CoFeSb4O12 (Cmmm); r²SCAN+U; Co-site Vzz -11.3 ×10²¹ V/m²; Co quadrupolar asymmetry parameter ηQ 0.04; Co quadrupolar coupling magnitude 115 MHz; max. NQR freq. (Co) 24.6 MHz; Fe-site Vzz 17.8 ×10²¹ V/m²; Fe quadrupolar asymmetry parameter ηQ 0.11